Crystal  Space group  Method  Computed electronic band gap [eV]  observed
RbLu(SeO3)2  P63mc  hybrid DFT (HSE06)  6.3  -
Hf2Co2Ir  P4/mbm  DFT (r2SCAN)  0.0  -
SrNi3Rh4O12  Im-3  hybrid DFT (HSE06)  0.0  -
Tl2NiI4Br2  C2/m  hybrid DFT (HSE06)  0.0  -
ScRhO3  Pnma  hybrid DFT (HSE06)  2.9  -
Y2GeTe  R3m  hybrid DFT (HSE06)  0.0  -
LaCr2AmO6  Pmc21  hybrid DFT (HSE06)  3.1  -
Ba8Ag2Au3  Cmmm  DFT (r2SCAN)  0.0  -
KTlCu2Br4  I222  hybrid DFT (HSE06)  3.6  -
AgCuPO4  Pbca  hybrid DFT (HSE06)  3.2  -
spinel CuCr2Se4  -  hybrid DFT (HSE06)  0.0  band gap = 0 eV (spinel, metallic, no gap)
Na2LiTlF6  P21/c  hybrid DFT (HSE06)  5.5  -
Tl2AgPbBr5  Cmc21  r2SCAN+rVV10  2.6  -
Sc4NiIn3  P4/mmm  DFT (r2SCAN)  0.0  -
K3Ac3NpS8  R-3m  hybrid DFT (HSE06)  2.9  -
TlCrP2O7  P21/c  hybrid DFT (HSE06)  4.9  -
Hf6Ni2S  C2/m  DFT (r2SCAN)  0.0  -
LaY2Sb3  P-3m1  hybrid DFT (HSE06)  0.0  -
CsVO(PO4)  P212121  r2SCAN+U  2.7  -
AgBiGeTe3  P21/m  hybrid DFT (HSE06)  0.2  -
NaCe5Te8  I-4  hybrid DFT (HSE06)  1.7  -
K4Cu3F10  I4/mmm  hybrid DFT (HSE06)  0.2  -
Rb2Au2P2S6  C2/m  hybrid DFT (HSE06)  2.6  -
Sr2SiO4  P21/m  hybrid DFT (HSE06)  5.9  -